formula, space group, case, functional, result
HfNiSi3, P2/m, +0.8% biaxial strain in the (100) plane, PBEsol, calculated band gap 0.0 eV
BaPtO3, P6_322, -, HSE06, density 7.348 g/cm³; mean distance to the nearest neighbour 2.155 Å; lattice constant a 5.966 Å; lattice constant c 5.577 Å; mean distance from the Ba site to its 6 nearest neighbours 2.686 Å